DFT results

With DFT (LDA), we obtain for cubic InHgBa2 (Fm-3m) a ΔEf of -0.52 eV per atom. Calculations on hexagonal CaBa2Cl6 (P-62m) with DFT-r2SCAN yield a ΔEf of -2.85 eV per atom. With DFT-r2SCAN, we obtain for LaPdGa2Si (Imm2) a cell volume per atom of 19.0 A^3/atom. Calculations on orthorhombic silicon ditelluride (SiTe2) (Ibam) (+1.5% equibiaxial strain in (001), other strain components zero) with r2SCAN+D3(BJ) yield a calculated band gap of 0.51 eV. With DFT-HSE06, we obtain for tetragonal BiZn4CsAs2 (P4/mmm) (remark: without LO-TO splitting) an ω_max(Γ) of 217 1/cm. Calculations on CdHg2ZnTe4 (Amm2) with DFT-HSE06 yield a calculated band gap of 0.73 eV. Calculations on monoclinic GaLaOSeS (P21/m) with DFT-r2SCAN yield a ΔEf of -2.09 eV per atom. Calculations on tetragonal Hf3C2N (I4/mmm) with DFT-r2SCAN yield a density of states N(E) averaged over approximately EF ± 0.2 eV of 0.178 states/eV per atom, an arithmetic mean of the Voigt and Reuss shear moduli of 209.2 GPa, a polycrystalline Young's modulus (Hill) of 497.6 GPa, a C11 of 537.4 GPa, a C12 of 145.4 GPa and a C13 of 117.8 GPa.